Computed values

formula	system	functional	remark	result
low quartz (SiO$_2$)	Ir$_{\mathrm{Si}}$ center, spin state with total moment 3 μB for defect charge 0 and 2 μB for defect charge -1, metastable form of the defect at charge -1	r2SCAN	-	mass-weighted displacement ΔQ between the charge states (0/-1) 4.53 amu^½ Å; largest displacement of an atom between the charge states (0/-1) 0.59 Å
m-HfO$_2$	Cd$_{\mathrm{Hf}}$ center, total magnetization (μB): 1 for q = -1, 0 for q = -2	DD-r2SCAN	one charge is never the lowest (negative U)	mass-weighted displacement ΔQ between the charge states (-1/-2) 3.31 amu^½ Å; largest displacement of an atom between the charge states (-1/-2) 0.18 Å